Calculated properties

* BH on W(110), in-plane cell area 1.14 nm²: rev-vdW-DF2 work function for an areal density of 14.1 adsorbates per nm² 5.25 eV, Bader net charge per adsorbed species (mean) at 14.1/nm² -0.36 e, work function for an areal density of 16.7 adsorbates per nm² 5.29 eV, Bader net charge per adsorbed species (mean) at 16.7/nm² -0.33 e, work function for an areal density of 19.3 adsorbates per nm² 5.00 eV, Bader net charge per adsorbed species (mean) at 19.3/nm² -0.31 e
* BH on Ru(101̄1), in-plane cell area 0.93 nm²: rev-vdW-DF2 work function for an areal density of 9.7 adsorbates per nm² 5.46 eV, Bader net charge per adsorbed species (mean) at 9.7/nm² -0.04 e, work function for an areal density of 11.9 adsorbates per nm² 5.29 eV, Bader net charge per adsorbed species (mean) at 11.9/nm² -0.03 e, work function for an areal density of 15.1 adsorbates per nm² 5.52 eV, Bader net charge per adsorbed species (mean) at 15.1/nm² 0.00 e
* Cl-covered Mo(110) at a coverage of 7.2 Cl atoms/nm², starting from the clean surface, surface area of 0.84 nm² per cell: r2SCAN+rVV10 (remark: this method missed its lab check on level shifts) WF 4.56 eV, modification-induced work function change, ΔΦ -0.10 eV
* adlayer of N(CH₃)₂ on the Al-terminated (110) surface of Al₃Ti, in-plane cell area 1.4 nm²: rev-vdW-DF2 work function for an areal density of 2.9 adsorbates per nm² 3.23 eV, Bader net charge per adsorbed species (mean) at 2.9/nm² -0.96 e, work function for an areal density of 3.6 adsorbates per nm² 3.06 eV, Bader net charge per adsorbed species (mean) at 3.6/nm² -0.95 e, work function for an areal density of 4.3 adsorbates per nm² 2.92 eV, Bader net charge per adsorbed species (mean) at 4.3/nm² -0.95 e